Simulation summary

## amorphous InGaZnO4 with 6.9 OH per nm², reaction O-H* + Ru(EtCp)2 → O-Ru(EtCp)* + EtCpH (Ru(EtCp)2 = bis(ethylcyclopentadienyl)ruthenium), 1.16 nm² cell, gas at 10 Pa
transition-state theory on HSE06-D3(BJ)//r2SCAN+rVV10 results
remark: r2SCAN+rVV10 missed its lab check on sticking probabilities; crowded by its periodic images; one patch of a glass that a learned potential made; the slab has a lower form
Arrhenius activation energy of the reaction from the adsorbed state (250 °C): 2.05 eV
log10 of the rate constant of the reaction from the adsorbed state in s⁻¹ (250 °C): -7.4

## the aqueous cleavage of the Si-H bond of Si(BH3⁻)(SiH3)(OH)-H (a cluster model of silicon with boron) by HF, 3 further explicit waters, etchant at 1 mol/L, an alternative to the lowest path found, dissociative path
ωB97M-V/C-PCM//B3LYP-D4 results
remark: this method missed its lab check; rough, as a constrained structure stands in for a saddle
Gibbs energy barrier at 25 °C (largest rise from the reactants or any minimum reached first): 114.7 kJ/mol

## reaction Ir(Me-amd)(CO)2* + H* → Ir(CO)2* + HMe-amd* on Al/Ir-terminated IrAl(110), HMe-amd: N,N'-dimethylacetamidine, Me-amd: N,N'-dimethylacetamidinate
RPBE//rev-vdW-DF2 results
remark: the saddle is only one stage's, and another may be higher; DFT didn't follow the whole path
activation barrier from the separately adsorbed reactants: 0.96 eV

## one H atom captured in an O vacancy in a-InGaZnO_x (In:Ga:Zn = 1:1:2)
HSE06 (relaxed in HSE06) results
remark: a learned potential made the glass; not checked against measurements
standard deviation over sites of the lowest single-hop barrier (charge +1, from H on metal to a hydroxyl): 0.32 eV
standard deviation over sites of the lowest single-hop barrier (charge +1, H moves among the metals): 0.74 eV